Crystal  Symmetry  Case  Functional  Remark  Result
MnLaSiN  P4/nmm, #129  -1.2% [001] uniaxial strain  DFT-r2SCAN  -  average DOS within approximately ±0.2 eV of the Fermi level 0.583 states/eV per atom; spin polarisation in the vicinity of the Fermi level -36.79 %; maximum site-projected spin moment 2.460 μ_B
Co2Pd2Ni3  Cm  -  BEEF-vdW  -  average DOS within approximately ±0.2 eV of the Fermi level 1.163 states/eV per atom; spin polarisation in the vicinity of the Fermi level -79.07 %; maximum site-projected spin moment 1.883 μ_B
Co2TiTa  P4/mmm, #123  -  rSCAN  -  average DOS within approximately ±0.2 eV of the Fermi level 1.323 states/eV per atom; mean Fermi speed 3.127 10⁵ m/s
MgTi4Co5  P4/mmm  -  DFT-PBEsol  doubtful  average DOS within approximately ±0.2 eV of the Fermi level 1.036 states/eV per atom; maximum site-projected spin moment 0.002 μ_B; spin polarisation in the vicinity of the Fermi level 21.94 %
Ru5HfSi4  P4/mmm, #123  -  HISS  -  average DOS within approximately ±0.2 eV of the Fermi level 0.226 states/eV per atom
Ag2Au4Y  I4/mmm, #139  biaxial ε∥ = +2%, (001) plane  DFT-r2SCAN  -  average DOS within approximately ±0.2 eV of the Fermi level 0.462 states/eV per atom; strain energy Es 7.462 meV per atom; mean in-plane stress (negative in compression) 3.224 GPa
Ni6PdW  P4/mmm, #123  -  DFT-r2SCAN  -  average DOS within approximately ±0.2 eV of the Fermi level 0.768 states/eV per atom
Al2La4O  I4/mmm, #139  -  r2SCAN+D4+SOC  -  average DOS within approximately ±0.2 eV of the Fermi level 0.693 states/eV per atom
Al2NiCo  P21/m, #11  lattice parameters set to CoNiSi2 values  DFT-PBEsol  -  average DOS within approximately ±0.2 eV of the Fermi level 0.671 states/eV per atom
YCo2NiGa4  R-3m  -  DFT-r2SCAN  -  average DOS within approximately ±0.2 eV of the Fermi level 0.521 states/eV per atom; G_VRH 58.15 GPa; E_VRH 150.6 GPa; elastic constant C11 246.3 GPa; elastic constant C12 99.51 GPa; elastic constant C13 66.42 GPa
Ti4Ge3O  Cmmm, #65  -  MGGAC  -  average DOS within approximately ±0.2 eV of the Fermi level 0.639 states/eV per atom
Sn2ZnCa2  C2/m, #12  -  SG4  -  average DOS within approximately ±0.2 eV of the Fermi level 0.358 states/eV per atom
Sc2AgCu2  I4/mmm  -  DFT-PBEsol  -  average DOS within approximately ±0.2 eV of the Fermi level 0.594 states/eV per atom
Hf2FeCoNi2GaAl  Pmm2  -  DFT-r2SCAN  -  average DOS within approximately ±0.2 eV of the Fermi level 0.315 states/eV per atom; spin polarisation in the vicinity of the Fermi level 82.93 %; maximum site-projected spin moment 1.355 μ_B
Zn6SnSiNF  F-43m  -  vdW-DF3-opt1  doubtful  average DOS within approximately ±0.2 eV of the Fermi level 0.320 states/eV per atom
Nb2ScKO6  I-42m, #121  -  LAK  -  average DOS within approximately ±0.2 eV of the Fermi level 0.601 states/eV per atom
In4Ag5Ni  C2/m, #12  -  TM  -  average DOS within approximately ±0.2 eV of the Fermi level 0.433 states/eV per atom
EuZnSbF  P4/nmm  +2.25% shear strain between [001] and [100]  PBEsol+SOC  -  average DOS within approximately ±0.2 eV of the Fermi level 1.251 states/eV per atom; maximum site-projected spin moment 6.576 μ_B; maximum on-site orbital magnetic moment (absolute value) 0.203 μ_B
NiCo3  P-6m2, #187  -  DFT-PBEsol  -  average DOS within approximately ±0.2 eV of the Fermi level 0.979 states/eV per atom; mean Fermi speed 2.990 10⁵ m/s; spin polarisation in the vicinity of the Fermi level -68.47 %; maximum site-projected spin moment 1.601 μ_B; orbital magnetic moment of the most magnetic element 0.067 μ_B
Hg2MgS3  P-3m1, #164  -  DFT (LDA)  doubtful: the average over energy may be far from the value at the Fermi level itself, and can even change the other way  average DOS within approximately ±0.2 eV of the Fermi level 0.369 states/eV per atom
Cu2PtTe6  P-31m, #162  -  DFT (LDA)  -  average DOS within approximately ±0.2 eV of the Fermi level 0.484 states/eV per atom
InFe3Mg2  R-3m, #166  -  DFT-HSE06  -  average DOS within approximately ±0.2 eV of the Fermi level 0.410 states/eV per atom; spin polarisation in the vicinity of the Fermi level -24.85 %; maximum site-projected spin moment 3.064 μ_B
3R-CaGe2  R-3m  -  DFT (LDA)  -  average DOS within approximately ±0.2 eV of the Fermi level 0.181 states/eV per atom; mean Fermi speed 4.520 10⁵ m/s; G_VRH 43.46 GPa; E_VRH 104.7 GPa; elastic constant C11 113.3 GPa; elastic constant C12 31.09 GPa
CeCu2Al3  P6/mmm  -  DFT (LDA)  -  average DOS within approximately ±0.2 eV of the Fermi level 1.195 states/eV per atom; spin polarisation in the vicinity of the Fermi level 38.49 %; maximum site-projected spin moment 0.336 μ_B